Calculated properties

Sb₂RuFeO₆ (C2/m) / DFT (PBEsol) / magnetic moment per atom 0.4 μ_B/atom
Mn2PCl (R-3m), at 3 GPa / PBE+U / magnetic moment per atom 0.0 μ_B/atom
RbInMn₂F₁₀ (Pmma) / PBE+U / magnetic moment per atom 0.6 μ_B/atom
ordered Zr₀.₅Ti₀.₅Cu (Cm) / DFT (LDA) / magnetic moment per atom 0.0 μ_B/atom
CaMnBiBr (Pmm2) / DFT (LDA) (remark: not the ground state) / magnetic moment per atom 1.2 μ_B/atom
MnFeNi₆ (P4/mmm), +1% (001) biaxial strain / DFT (PBEsol) / magnetic moment per atom 1.2 μ_B/atom
Mn₂FeCo (Pmmm), (001) in-plane biaxial strain of +1.5%, no out-of-plane cell relaxation / DFT (PBE) / magnetic moment per atom 1.7 μ_B/atom
RbCuMnN₂ (P4̄m2) / DFT (LDA) / magnetic moment per atom 0.6 μ_B/atom
MnFePt₂ (I4̄m2), -1.5% [001] uniaxial strain / LDA (VWN) / magnetic moment per atom 0.1 μ_B/atom
VHfCN (P4/mmm) / RPBE (remark: doubtful) / magnetic moment per atom 0.1 μ_B/atom
Fe₂CoPdNi₄ (C2/m), +1.5% [010] uniaxial strain / DFT (PBE) / magnetic moment per atom 1.3 μ_B/atom
MnP-type FeP (Pnma), -3% biaxial strain in the (010) plane / r²SCAN+rVV10 / magnetic moment per atom 0.0 μ_B/atom
CrFeCo3Cu3 (P-4m2) / DFT (LDA) / magnetic moment per atom 0.7 μ_B/atom
FePS₄, atomically thin sheet, in the NiPS₄ lattice / r²SCAN+rVV10 / magnetic moment per atom 0.2 μ_B/atom
Mn₂CoPd (P4/mmm) / DFT (r2SCAN) / magnetic moment per atom 2.3 μ_B/atom
AlVTe4, sheet / DFT (PBE) / magnetic moment per atom 0.0 μ_B/atom